Simulation summary

Li2PtF6(100) surface (space group P42/mnm), d_slab = 9.3 Å; mTASK; conduction band minimum below the vacuum level 7.50 eV